Nb2Se4Te2Ti (Cm) | r²SCAN+rVV10 | shortest Nb–Se distance: 2.62 angstrom | shortest Ti–Te distance: 2.72 angstrom
HfN2Sc (P6_3/mmc) | r2SCAN | λ_dip (reflectance): 420 nm | reflectivity at the bottom of the spectral dip: 16 %
Cr2F7 (Imma) | r²SCAN+U | net spin moment: 0.00 μB per atom
ordered W0.5Mo0.5Ni (Pm) | r2SCAN | D(EF) with spin-orbit interaction: 0.87 per eV per atom